DFT results

We ran DFT-LDA on YNiO3 [P63/mmc] and found that its volume per atom is 11.4 A^3/atom. We ran rVV10 on a 2D sheet of WSeTe (two layers, turned 180°, Te over W) (remark: doubtful) and found that its electron affinity is 4.65 eV.